Simulation summary

Crystal & Symmetry & Method & Remark & Mixing enthalpy with respect to I4/mmm Rb$_{2}$CdCl$_{4}$ and I4/mmm Rb$_{2}$CdI$_{4}$ [meV/atom] \\
\hline
Rb$_{2}$CdICl$_{3}$ & Immm & DFT (PBEsol) & doubtful: the cell and its end members may not have kept one structure & 51.72 \\